Crystal	Case	Functional	Defect formation energy [eV]
scheelite-type SrMoO₄	neutral Sr monovacancy, Sr-rich	DFT (r2SCAN)	11.55